Simulation summary

We ran r²SCAN+rVV10 with HSE06 band edges on the CdF2(111)/CdCl2(0001) heterointerface, fit 2 and found that its valence offset (film less substrate) is -0.374 eV and its conduction offset (film less substrate) is -0.0107 eV.

We ran r²SCAN+rVV10 with HSE06 band edges on the MoO3(100)/Cu2WS4(001) heterointerface and found that its valence offset (film less substrate) is -2.14 eV and its conduction offset (film less substrate) is -1.23 eV.

When the cubic ZnS(110)/Cu3NbS4(110) heterointerface is calculated with r²SCAN+rVV10 with HSE06 band edges, the valence offset (film less substrate) is -0.803 eV and the conduction offset (film less substrate) is 0.0229 eV.

We ran r²SCAN+rVV10 on GaP(110) covered by Pd3S(001) (remark: this method failed a lab check: work of separation) and found that its work of separation is 1.55 J/m².

We ran r²SCAN+rVV10 on hexagonal GaN(11-20) covered by TbZn(110) and found that its shortest distance across is 2.13 Å and its interface dipole is -0.968 eV.

When the AgNbO3/CaHfO3 heterojunction, strained to KTaO3 (001) is calculated with a dielectric-dependent hybrid+SOC, the hole barrier from the first layer into the second is 1.22 eV, the calculated first layer's gap is 2.24 eV and the calculated second layer's gap is 6.70 eV.

When In6WO12(12-3-1) covered by GaS(0001), fit 2 is calculated with r²SCAN+rVV10, the work of separation is 0.455 J/m², the shortest distance across is 3.01 Å and the interface dipole is -0.547 eV.

When the InxGa1−xAs (x = 0.1875)/AlAs heterojunction, strained to GaAs (001) is calculated with HSE06+SOC, the electron barrier from the first layer into the second is 0.275 eV, the hole barrier from the first layer into the second is 0.662 eV, the calculated first layer's gap is 1.03 eV and the calculated second layer's gap is 1.97 eV.

We ran r²SCAN+rVV10 on Ta2O5(110) covered by Sr2TiO4(001) and found that its work of separation is 1.61 J/m², its shortest distance across is 1.93 Å and its interface dipole is -3.01 eV.

We ran r²SCAN+rVV10 on NiSi3P4(100) covered by SiO2(001) (P41212), fit 2 and found that its shortest distance across is 1.64 Å and its interface dipole is -0.570 eV.

When Ca2BiScO6 (space group P21/c) is calculated with r2SCAN meta-GGA, the bulk modulus is 146 GPa.

When BaCu2O2(112) covered by K2O(111), fit 2 is calculated with r²SCAN+rVV10, the work of separation is 0.329 J/m², the shortest distance across is 2.64 Å and the interface dipole is -1.48 eV.

We ran r²SCAN with HSE06 band edges on Mo on ZnS(110) (remark: this method failed a lab check: a barrier's change between two contacts on one III–V crystal; this method failed a lab check: a barrier's change between two nitrides or other such compounds on Si or Ge) and found that its electron barrier is 1.44 eV and its hole barrier is 1.92 eV.

We ran r²SCAN+rVV10 on LaOF(100) covered by LiF(100), fit 2 and found that its work of separation is 0.494 J/m², its shortest distance across is 1.99 Å and its interface dipole is 0.374 eV.

We ran HSE06+SOC on the AlxGa1−xN (x = 0.1875)/AlN heterojunction, strained to Al0.5625Ga0.4375N (10−10) and found that its electron barrier from the first layer into the second is 1.01 eV, its calculated first layer's gap is 3.75 eV and its calculated second layer's gap is 5.50 eV.

We ran r2SCAN meta-GGA on Rb2K2Ge9 (space group I4mm) and found that its density is 3.61 g/cm³ and its cohesive energy is 3.07 eV/atom.

When Ta(110) on SrHfO3(001) (orthorhombic perovskite structure) is calculated with r²SCAN+rVV10 with HSE06 band edges, the electron barrier is 1.46 eV.

When rhombohedral LaAlO3(11-20) covered by NdAlO3(10-14) is calculated with r²SCAN+rVV10, the work of separation is 3.65 J/m², the shortest distance across is 1.89 Å and the interface dipole is 0.429 eV.

We ran r²SCAN+rVV10 with HSE06 band edges on I4/mcm Ni2B(110) on P21/c HfO2(11-1) (remark: this method failed a lab check: a barrier's change between two metals on one substrate) and found that its electron barrier is 2.02 eV and its hole barrier is 3.64 eV.

We ran r²SCAN+rVV10 on tetragonal ZrO2(100) covered by Sb(0001), fit 3 and found that its shortest distance across is 3.17 Å and its interface dipole is -0.127 eV.

When BaSnO3(110) covered by Y3Al5O12(110) is calculated with r²SCAN+rVV10, the work of separation is 2.30 J/m², the shortest distance across is 1.76 Å and the interface dipole is -0.922 eV.

We ran r²SCAN+rVV10 with HSE06 band edges on the Mg2GeO4(110)/SiGe(110) heterointerface and found that its valence offset (film less substrate) is -3.42 eV and its conduction offset (film less substrate) is 0.822 eV.

When BaSiF6(11-20) covered by BaGeF6(11-20) is calculated with r²SCAN+rVV10, the work of separation is 0.870 J/m², the shortest distance across is 2.75 Å and the interface dipole is 0.302 eV.

We ran r²SCAN+rVV10 with HSE06 band edges on PtSeS on PdS2 (remark: this method failed a lab check: barrier for holes) and found that its hole barrier from the lower sheet into the upper is 0.381 eV.

When NaBr(100) covered by AcH2(111), fit 3 is calculated with r²SCAN+rVV10, the shortest distance across is 2.39 Å and the interface dipole is 0.294 eV.

We ran r2SCAN meta-GGA on a Rb3LuNb2O8(0001) slab (space group P-3m1) and found that its surface energy is 0.4 J/m².

We ran r²SCAN+rVV10 on BaSnO3(100) covered by AlB2(10-12) and found that its shortest distance across is 1.80 Å and its interface dipole is 0.841 eV.

We ran r²SCAN+rVV10 on ZnO(11-20) covered by InGa3N4(010) [wurtzite (11-20)] and found that its work of separation is 3.34 J/m², its shortest distance across is 1.93 Å and its interface dipole is -0.0412 eV.

We ran r²SCAN+rVV10 on AgGaS2(101) covered by NaCl(110) and found that its work of separation is 0.387 J/m², its shortest distance across is 2.64 Å and its interface dipole is -0.680 eV.

We ran r²SCAN+rVV10 on Re(10-10) covered by bcc W(110) and found that its work of separation is 5.92 J/m², its shortest distance across is 2.46 Å and its contact potential is 0.237 eV.

We ran r2SCAN meta-GGA on MgTa4N3 (space group R-3m) and found that its bulk modulus is 258 GPa.

When Fm-3m Ir(100) on Cmcm Hf3AlN(001) is calculated with r²SCAN+rVV10, the work of separation is 6.27 J/m², the shortest distance across is 2.43 Å and the contact potential is 1.71 eV.